Simulation summary

[r²SCAN] ordered Mg0.6Cd0.4Se [R-3m]: calculated band gap = 1.32 eV